formula & space group & case & theory & workfunction [eV] \\
\hline
Hf2ZrN & Cmmm & (010) surface & r²SCAN & 3.52 \\